DFT results

When orthorhombic InCuAsCl (space group No. 24) ((100)-plane biaxial strain: +2%) is calculated with LDA (remark: doubtful), the density of states within about 0.2 eV of the Fermi level is 0.030 states/eV per atom.